Computed values

When CH$_{3}$CCHCC adsorbed on the Mo(321) surface is calculated with rev-vdW-DF2, the shortest bond from adsorbate C to surface Mo is 2.07 Å, the longest C-C bond length within the adsorbate is 1.51 Å and the C-H bond length within the adsorbate is 1.10 Å.